With TASK, we obtain for the (001) surface plane of triclinic HKSe3 (space group P-1, No. 2) (t_film = 18.9 Å) an electron affinity of 3.5 eV.
With DD-RSH-CAM, we obtain for Sr2TiPbO6 (space group P21/c) a theoretical widest gap near the Fermi level of 4.238 eV and a theoretical gap between filled and empty levels of 4.238 eV.
With r2SCAN+SOC, we obtain for neutral interstitial Ca in tetragonal CaIr3Ti2 (space group P4/mmm, No. 123) (simulation box of 54 atoms) (remark: doubtful) a density of states within about 0.4 eV of the Fermi level of 0.481 states/eV per atom.
With MACE-MPA-0 (machine-learned potential), we obtain for the (10-10) surface plane of rhombohedral Rh2Ta3V3 (space group R32, No. 155) (t_film = 8.0 Å) a surface energy of 2.5 J/m2.
Calculations on a substitutional Sb impurity at the Ge site in orthorhombic Ge2InPd7 (space group Fmmm, No. 69) (site fraction 1/6) with DFT (PBEsol) yield a density of states within about 0.4 eV of the Fermi level of 0.328 states/eV per atom.
Calculations on the (11-20) surface of Sc2TeSe (space group P-6m2) (7.7 Å film) with PET-OMat-S (machine-learned potential) yield a surface energy of 0.7 J/m2.
With TASK, we obtain for Ba4CeMn3O12 (space group R-3m) (remark: not the ground state) a largest spin moment on one atom of 3.028 μB.
Calculations on the (11-20) surface of BaSrCu2Si2 (space group P-3m1) (8.2 Å film) with HSE06 hybrid DFT (remark: doubtful: it includes the strain energy of another functional's geometry) yield a surface energy of 0.9 J/m2.
With r2SCAN meta-GGA, we obtain for monoclinic Ge2Si3Sn (space group Cm, No. 8) a volume of 23 Å³/atom.
Calculations on a substitutional Ni impurity at the Si site in tetragonal CaRhSi (space group P4/nmm, No. 129) (site fraction 1/8) with DFT (PBEsol) yield a substitution energy of 2.0 eV.
Calculations on tetragonal Mg2TiZr (space group P4mm, No. 99) with HSE06 hybrid DFT (remark: doubtful: it includes the strain energy of another functional's geometry) yield a formation energy of 0.0 eV/atom.
With DFT-LDA, we obtain for rhombohedral Ni2Se3 (space group R-3c, No. 167) a density of states within about 0.2 eV of the Fermi level of 0.583 states/eV per atom.
Calculations on a slab cut parallel to the (110) plane of Co2Pt (around 7 Å thick, {100} surface in the parent cubic setting, substitutional Rh on the outermost Co sites) with r2SCAN meta-GGA yield a magnetic moment of 1.1 μB/atom.
Calculations on a substitutional Bi impurity at the Mo site (site 1 of 3) in trigonal Mo3SSe7W (space group P3m1, No. 156) (site fraction 1/12) with N12 (remark: doubtful: the moment doesn't fit the electron count, so bands are partly filled on this k-mesh) yield a theoretical gap between filled and empty levels of 0.000 eV.
Calculations on cubic Co4FeTa (space group F-43m, No. 216) with PBEsol+DMFT yield a largest lasting moment of a d shell in the paramagnet of 2.430 μB and a largest instantaneous moment of a d shell of 2.688 μB.
With HSE06 hybrid DFT, we obtain for the (100) surface plane of tetragonal RuV7 (space group I4/mmm, No. 139) (t_film = 4.2 Å) a work function of 4.7 eV.
With DFT (PBEsol), we obtain for trigonal C4Mo2SiTi (space group P3m1, No. 156) a lowest optical phonon at the zone centre (negative if imaginary) of 110.9 cm⁻¹.
With HSE06 hybrid DFT, we obtain for the (100) surface plane of tetragonal Cl2Rb (space group I4/mmm, No. 139) (t_film = 11.2 Å) a theoretical band gap of 3.4 eV.
With HSE06 hybrid DFT, we obtain for the (11-20) surface plane of trigonal BaGaGeH (space group P3m1, No. 156) (t_film = 10.8 Å) a distance between the film's outermost nuclei of 10.93 Å and a shortest distance between two atoms of 1.632 Å.
Calculations on the (010) surface plane of orthorhombic Cd2HgTe3 (space group Imm2, No. 44) (t_film = 13.8 Å) with HSE06 hybrid DFT yield a mean distance to the nearest neighbour of 2.798 Å, a distance between the film's outermost nuclei of 12.06 Å and a shortest distance between two atoms of 2.778 Å.
With HSE06+D3(BJ), we obtain for a substitutional Bi impurity at the Hg site in orthorhombic HgO (site fraction 1/16) (remark: doubtful: it includes the strain energy of another functional's geometry) a substitution energy of -0.5 eV.
Calculations on the (010) surface plane of orthorhombic B2TiW (space group Pmc2_1, No. 26) (t_film = 13.4 Å) with HISS yield a work function of 4.5 eV.
Calculations on the (100) surface plane of orthorhombic HgS (space group Pmmn, No. 59) (t_film = 8.4 Å) with HSE06 hybrid DFT yield a theoretical band gap of 1.7 eV. In the lab, bulk HgS (cinnabar (alpha), P3121) shows a band gap of 2.1 eV (direct).
Calculations on a sheet of InGa3Se4 (space group P2/m) (1 layer) with rVV10 yield a formation energy of -0.5 eV/atom.
With r2SCAN+rVV10, we obtain for a substitutional Hg impurity at the Sb site (site 3 of 4) in monoclinic Ge2Sb4SeTe7 (space group Pm, No. 6) (site fraction 1/8) a theoretical widest gap near the Fermi level of 0.352 eV and a theoretical gap between filled and empty levels of 0.000 eV.
With DFT-LDA, we obtain for a substitutional Pd impurity at the Si site in AlB2-type Si2Y (site fraction 1/16) (remark: doubtful: it includes the strain energy of another functional's geometry) a substitution energy of -2.8 eV.
Calculations on rhombohedral La8S3Sb5 (space group R-3m, No. 166) with MACE-MPA-0 (machine-learned potential) yield a shear modulus (Hill average) of 31.60 GPa, a Young's modulus (Hill average) of 80.08 GPa, an elastic constant C11 of 96.03 GPa, an elastic constant C12 of 32.08 GPa, an elastic constant C13 of 44.21 GPa and an elastic constant C33 of 82.65 GPa.
Calculations on K2NaBi (space group P63/mmc) with PET-OMAD-S (machine-learned potential) yield a bulk modulus of 13 GPa.
Calculations on a substitutional Ca impurity at the La site in tetragonal La4Rh (space group I4_1/amd, No. 141) (site fraction 1/24) with HSE06 hybrid DFT yield a substitution energy of 0.2 eV.
With DFT (PBEsol), we obtain for the (10-10) surface of Y3Sb2S (space group P-3m1) (10.8 Å film) a surface energy of 1.4 J/m2.
With r2SCAN+D4, we obtain for the neutral Mg vacancy (site 1 of 3) in monoclinic Cd2Mg3S8Zn3 (space group Pm, No. 6) (simulation box of 32 atoms) a theoretical widest gap near the Fermi level of 1.982 eV and a theoretical gap between filled and empty levels of 0.000 eV.
Calculations on trigonal Ba3NbO9TaTi (space group P3m1, No. 156) with HSE06 hybrid DFT yield a density of states within about 0.4 eV of the Fermi level of 0.193 states/eV per atom.